First-principles data

| compound | space group | case | method | remark | conduction band minimum below the vacuum level [eV] | experiment |
|---|---|---|---|---|---|---|
| SnPtS2Se2 | Pm | 2D slab, 2-layer | HSE06@PBE | doubtful | 4.34 | - |
| CdZnCl4 | P2/m | 2D slab, 1L | DFT (LDA) | - | 4.30 | - |
| wurtzite gallium arsenide(10-10) slab | - | 13.9 Å thick layer | PBE+D3(BJ) | - | 4.01 | GaAs (F-43m): electron affinity 4.05 eV (revised for more recent band gap values) |
| HfSSe | P2/m | 2D slab, 1L | HSE06@PBE | - | 4.75 | - |
| GeSi2N4(010) slab | P2_1/m | 4.4 Å thick layer | HSE06@PBE | - | 4.86 | - |
| SnSSe | Cm | 2D slab, 1L | PBE+D3(BJ) | doubtful | 5.20 | - |
| wurtzite zinc sulfide(10-10) slab | P6_3mc | 9.8 Å thick layer | DFT (LDA) | - | 4.09 | ZnS (zincblende, F-43m): electron affinity 3.9 eV |
| In2GaAlSb4 | P3m1 | (11-20) surface, 6.7 Å film | DFT-PBEsol | - | 4.42 | - |
| tetragonal barium peroxide(001) slab | I4/mmm | 3.5 Å thick layer | PW91 | - | 1.24 | - |
| Mo3SeS5 | Cm | 2D slab, 2-layer | HSE06@PBE | doubtful | 3.57 | - |
| Cd2Zn2S3Te(11-20) slab | P3m1 | 4.0 Å thick layer | DFT-r2SCAN | - | 3.17 | - |
| corundum-type lutetium sulfide(0001) slab | - | 9.0 Å thick layer | DFT-PBEsol | - | 4.70 | - |
| Ga2CO(11-20) slab | R3m | 6.6 Å thick layer | DFT-PBEsol | - | 5.08 | - |
| Sn2ZnO3(100) slab | C2/m | 8.9 Å thick layer | DFT (LDA) | - | 3.26 | - |
| WSSe | R3m | 2D slab, 3-layer | PBE+D3(BJ) | doubtful | 5.06 | - |
| CdZnNCl(11-20) slab | R3m | 5.2 Å thick layer | PBE+D3 | - | 3.58 | - |